At the TM level, Au8Ga4LiMgZn2 [I4/mmm] shows a density of states within about 0.4 eV of the Fermi level of 0.258 states/eV per atom. According to r2SCAN meta-GGA, Rh2Al3In3 [Pmc21] (at 4 GPa) has a density of states within about 0.4 eV of the Fermi level of 0.330 states/eV per atom.